Computed values

formula	symmetry	case	functional	remark	hole mass (harmonic mean over directions) [m_e]
rhombohedral Ag2MnTeO6	R3	-	DFT (r2SCAN)	doubtful	2.137
tetragonal LuBiO4	I41/a	-	BEEF-vdW	-	2.706
delafossite ScCuO2	R-3m	under biaxial strain of +1.5% in the (11-20) plane	TASK	doubtful	1.093
monoclinic PbMgAsO4F	C2/c	cell parameters taken from CaMgAsO4F	DFT (r2SCAN)	-	1.567
Y6ScInN8	C2/m	-	DFT (r2SCAN)	-	0.553
orthorhombic Ba2CdAs2	Ibam	-	GLLB-SC	doubtful	0.457
monoclinic Rb3KCu2Sb2	Pm	ε_[100] = -2.4%, uniaxial	DFT (r2SCAN)	doubtful	2.038
chalcopyrite AgGaSe2	-	-	DFT (r2SCAN)	-	0.245